First-principles data

We ran r2SCAN+SOC on neutral antisite Mg on the Ba sublattice in intermetallic BaMg2Ag4Zn (R-3m, rhombohedral) (32-atom supercell, referenced to the pure elements) (remark: doubtful: it includes the strain energy of another functional's geometry) and found that its defect formation energy is 1.60 eV.